First-principles data

When Sc8Fe3RuPd4 in I4/mmm is calculated with r2SCAN (remark: doubtful), the density of states within about 0.4 eV of the Fermi energy is 0.324 states/eV per atom.

When MgRuFeP2 in I-4m2 is calculated with HSE06, the density of states within about 0.4 eV of the Fermi energy is 0.385 states/eV per atom.

When NbAg3 in Fm-3m is calculated with LDA, the density of states within about 0.4 eV of the Fermi energy is 0.484 states/eV per atom, the Hill-averaged shear modulus GH is 46.89 GPa, the VRH-averaged elastic modulus E is 129.1 GPa, the mixing enthalpy (reference states: Nb and Ag, both in space group Im-3m) is 277.7 meV/atom and the polycrystalline Poisson's ratio ν (Hill average) is 0.377.

We ran SOGGA on Ta4Nb3C7 in R-3m and found that its density of states within about 0.4 eV of the Fermi energy is 0.339 states/eV per atom.

When a N-on-C substitution (NC) (next to 3 Hf and 3 Ta) in Hf5TaC2 in P3m1 (25% N) is calculated with HSE06, the density of states within about 0.4 eV of the Fermi energy is 0.560 states/eV per atom.

When Br substituting for Te (next to 3 Ta) in HfTaS2Te2 in P3m1 (25% Br) is calculated with r2SCAN, the density of states within about 0.4 eV of the Fermi energy is 0.436 states/eV per atom.

We ran HSE12s on Ce2Pt2In in P4/mbm (remark: doubtful: the average over energy may be far from the value at the Fermi level itself, and can even change the other way) and found that its density of states within about 0.4 eV of the Fermi energy is 0.827 states/eV per atom.

We ran rVV10 on a W-on-Cu substitution (WCu) in orthorhombic SrCuO2 (12.5% W) and found that its density of states within about 0.4 eV of the Fermi energy is 0.202 states/eV per atom.

When La2Rh3ZnP4 in P-4m2 is calculated with vdW-DF-cx, the density of states within about 0.4 eV of the Fermi energy is 0.389 states/eV per atom.

We ran LDA on a Sn-on-Ga substitution (SnGa) in BaSrPd2Ga2 in P-3m1 (1 in 8) and found that its density of states within about 0.4 eV of the Fermi energy is 0.720 states/eV per atom.

When CoPdPt2Cu10 in Pm is calculated with HSE06, the density of states within about 0.4 eV of the Fermi energy is 0.268 states/eV per atom, the spin polarization near the Fermi level is -7.51 % and the highest spin moment of any atom is 2.307 μ_B.

When In substituting for Ag in Pt2AuAg3 in P-3m1 (1 in 18) is calculated with r2SCAN, the density of states within about 0.4 eV of the Fermi energy is 0.378 states/eV per atom.